r²SCAN ΔSCF on HSE06 geometries predicts that a Si atom (bonded to 3 C at 1.87 to 1.90 Å; 3.2 Å from the defect's centre; 0.8 Å into the 4H-SiC from the interface at the Si face (0001) of 4H-SiC) at an O vacancy with added H (charge 0; spin moment 1 μB; 1.6 Å into the amorphous SiO2 from the interface at the Si face (0001) of 4H-SiC) in a stack of nitrided SiO2 on the polar faces of 4H-SiC (remark: atoms' shifts narrowly missed their lab check; one small model of the interface; the mean of any spin-split line; a lower structure may be missing; the frozen core made Si's shifts 12% too large in test molecules) has a Si 2p XPS peak shift toward higher binding energy relative to the mean line inside defect-free 4H-SiC of -0.35 eV.